## BaAuGa (space group Pnma)
r²SCAN results
electronic density of states near the Fermi level (within about 0.4 eV): 0.467 states/eV per atom